Simulation summary

Task: estimate the r²SCAN+rVV10 shifted to the HSE06 gap result for C4H4N6S4Zn in P2_12_12_1, #19.
Answer: photon energy at which the direct absorption coefficient reaches 1 μm⁻¹ 4.18 eV, calculated blueshift of the absorption onset from the bandgap 0.04 eV, photon energy at which the direct absorption coefficient reaches 10 μm⁻¹ 4.43 eV, direct-transition absorption coefficient α(589 nm) 0.00 per μm and ideal solar cell efficiency η (thickness L = 0.5 μm, direct absorption) 0.0 %

Q: What does HSE06 give for K2Li2ThS4 in C2/m?
A: The calculated bandgap energy is 3.49 eV.

Q: What does r²SCAN+rVV10 give for BaNa2H4 in Cmcm, #63?
A: The Ba quadrupolar coupling constant CQ (absolute value) is 13.3 MHz and the highest-frequency Ba NQR line is 6.68 MHz.

Q: What does HSE06 give for barium iridium trioxide in P6_3/mmc, #194?
A: The calculated bandgap energy is 0.00 eV.
Measurements on BaIrO3 (9R, C2/m) find an optical gap of 0.15 eV (single crystal, approximate, gap opening below the 180 K magnetic transition).